DFT results

DFT (PBEsol) predicts that O2RbSc [I-42d, #122] has a C13 of 40.15 GPa, a C33 of 47.37 GPa, a C44 of 22.47 GPa, a Poisson's ratio (Voigt–Reuss–Hill average) of 0.334, a longitudinal wave speed cL in a polycrystal of 4.522 km/s and a shear sound speed (polycrystalline) of 2.260 km/s.
DFT (PBEsol) gives Al3Co4Fe [P4/mmm, #123] a C13 of 157.9 GPa, a C33 of 274.3 GPa, a C44 of 151.3 GPa, a highest spin moment of any atom of 2.814 μB, a Poisson's ratio (Voigt–Reuss–Hill average) of 0.269 and a longitudinal wave speed cL in a polycrystal of 7.054 km/s.
DFT (PBEsol) predicts that MnScSi [P4/nmm, #129] has a C13 of 78.85 GPa, a C33 of 213.1 GPa, a C44 of 69.25 GPa, a highest spin moment of any atom of 1.933 μB and a Poisson's ratio (Voigt–Reuss–Hill average) of 0.279.
DFT (PBEsol) gives Al2CoRu2 [I4/mmm, #139] a C13 of 152.7 GPa, a C33 of 267.9 GPa, a C44 of 160.1 GPa, a highest spin moment of any atom of 1.860 μB, a MAE per atom (> 0 for easy axis) of 0.025 meV atom⁻¹ and a magneto-crystalline anisotropy energy (MAE) per volume (positive values favour an easy axis) of 0.302 MJ/m³.
DFT (PBEsol) gives In2AlPAs2 [I-4m2] a C13 of 50.27 GPa, a C33 of 91.82 GPa, a C44 of 42.66 GPa, a Poisson's ratio (Voigt–Reuss–Hill average) of 0.285, a hardness (Vickers, empirical estimate) of 4.889 GPa and a longitudinal wave speed cL in a polycrystal of 4.754 km/s.
DFT-LDA gives Bi2Ge2Se5 [P-3m1, #164] a C13 of 35.79 GPa, a C33 of 69.72 GPa, a C44 of 45.79 GPa and a Poisson's ratio (Voigt–Reuss–Hill average) of 0.232.
DFT (PBEsol) gives Ca2MgS3 [P-3m1, #164] a C13 of 40.91 GPa, a C33 of 118.5 GPa, a C44 of 47.71 GPa, a Poisson's ratio (Voigt–Reuss–Hill average) of 0.236, a longitudinal wave speed cL in a polycrystal of 6.759 km/s and a shear sound speed (polycrystalline) of 3.973 km/s.